O6 Pb1 Sn2 (Cm) / r2SCAN meta-GGA / D_calc 7.45 g/cm^3 / energy relative to competing phases 69 meV atom⁻¹ / E_coh 4.43 eV atom⁻¹